Formula; Method; Remark; Thermochemical threshold at 0 K [eV]
the gas-phase dissociative electron attachment e⁻ + HfCp(NMe2)2 → HfCp(NMe2)⁻ + NMe2; r2SCAN-D4//ωB97X-D3(BJ); not checked against measurements; 3.52